Formula	Symmetry	Theory	ΔHf [eV per atom]
Al₄AsP₃	No. 215	DFT-HSE06	-0.7